Calculated properties

crystal	symmetry	system	theory	remark	result
BaAl2ZrO6	P21/c	-1.2% biaxial strain in the (001) plane	r2SCAN	-	V/N 13 A^3/atom
AsCdPSn	C2, monoclinic	C2 ordering, 67% unlike pairs	HSE06	doubtful: it includes the strain energy of another functional's geometry	ΔE relative to the I212121 configuration 0.003 meV per atom
GePb4Si7	P3m1, trigonal	-	LAK	doubtful: the cell's symmetry or starting geometry may have kept it from a lower structure	density of electronic states g(E) within roughly 0.4 eV on either side of the Fermi level 0.385 states/eV per atom
IrRuSr	Imma, orthorhombic	-	SevenNet-0 (machine-learned potential)	without LO-TO splitting	top zone-centre optical mode 145 1/cm
TiS2 (titanium(IV) sulfide)	-	2D slab, biaxial in-plane strain ε = +3%	r2SCAN	without LO-TO splitting	top zone-centre optical mode 366 1/cm
AgKO2	Pmmm, orthorhombic	biaxial ε∥ = -3%, (001) plane	HSE06	-	V/N 15 A^3/atom
La2MgO6V	R-3, rhombohedral	-	LAK	-	highest spin moment of any atom 0.949 Bohr magnetons
C10H12Br2CuN4O2	P-1, triclinic	under 2 GPa	optB86b-vdW	-	highest spin moment of any atom 0.459 Bohr magnetons
As6Ga2InSb3	P3m1, trigonal	-	PBEsol	-	theoretical bandgap energy 0.0 eV
Fe5Pb	P-3m1, trigonal	NM calculation	WC	-	density of electronic states g(E) within roughly 0.2 eV on either side of the Fermi level 1.906 states/eV per atom
Co7Fe2Pd3	Cm, monoclinic	-	EAM (force field)	-	K0 171 GPa
Si2Sn3	R-3m, rhombohedral	under 2 GPa	r2SCAN	-	relative volume variation -3.189 %
Pb3MgSe4	R-3m	-	PBEsol	-	theoretical direct gap Eg,dir 0.308 eV
Hf3NiO	Cmcm, orthorhombic	at the lattice parameters of Hf3NiN	HSE06	-	density of electronic states g(E) within roughly 0.2 eV on either side of the Fermi level 0.452 states/eV per atom
FeSbO4 (iron(III) antimonate)	I4_1md, tetragonal	-	PBEsol	-	V/N 11 A^3/atom
BeGeLiNaSe4	I-4, tetragonal	+1% axial strain in the [001] direction	revTPSS	-	V/N 23 A^3/atom